scheelite-type ReNaO4, +3.6% biaxial strain in the (001) plane, other dimensions held
functional: WC
electron effective mass: 3.38 m_e

ordered Ba0.5Sr0.5TiO3 [P4/mmm], +4.5% shear strain between [110] and [001]
functional: DFT (PBEsol)
electron effective mass: 0.56 m_e

ordered MgSn0.5Si0.5O3 [Cc], on the lattice of Mg2GeSiO6
functional: AM05
electron effective mass: 0.39 m_e

BaCaYBiO6 [F-43m]
functional: DFT (LDA)
electron effective mass: 0.37 m_e

ordered ZnS0.25Se0.25Te0.5 [Pm], at 1.5 GPa
functional: DFT (PBE)
electron effective mass: 0.10 m_e

PbFe2TiO6 [R3], on the lattice of BaFe2TiO6
functional: PBE+U
remark: doubtful
electron effective mass: 5.96 m_e

ordered Mg0.5Zn0.5ZrO3 [R3]
functional: DFT (PBE)
electron effective mass: 0.61 m_e

ZnGeO2 [C2/m]
functional: DFT (LDA)
electron effective mass: 0.21 m_e